At the DFT (r2SCAN) level, B on Si's site at the 90° Shockley partial in Si [Fd-3m] (Burgers vector 1/6⟨112⟩, line along ⟨110⟩, glide plane (111), core structure: glide set, with the double-period reconstruction, one defect per 15.4 Å of line) (remark: this method missed its lab check) shows an E_b to the dislocation (E_b > 0 attractive), E_F − E_VBM = 0.07 eV of 0.40 eV and an E_b to the dislocation (E_b > 0 attractive), E_F − E_VBM = 0.59 eV of 0.40 eV.